Computed values

1. Ge(111), with one Br on each top Ge atom, etch step (*Ge)3GeBr + H(g) → (*Ge)2GeHBr + *Ge• (H• breaking the Ge-Ge back bond), 1.25 nm² cell: r2SCAN+rVV10 zero-point vibrational energy (ZPVE) correction to the pre-reaction adsorption energy 0.02 eV, ΔZPE of reaction, from isolated reactants to product 0.19 eV
2. amorphous mixed oxide of indium, gallium and zinc in the atomic proportions 2:1:1, Ga atom (bonded to 5 O; 3.05 Å from the defect) at two interstitial H from a split H2 (charge 0; as one H on metal and a hydroxyl; the metals nearest to either H are In at 1.7 Å, Zn at 2.5 Å, Ga at 2.6 Å, In at 2.6 Å and Ga at 3.0 Å): r2SCAN (remark: not checked against measurements; a learned potential made the glass; the structure isn't a minimum in HSE06; with the core hole its sign may differ) Ga 1s BE shift (initial state only) vs. mean Ga BE of the defect-free film -0.06 eV, initial-state Ga 1s core-level shift (CLS) from the same atom's binding energy in the pristine structure -0.03 eV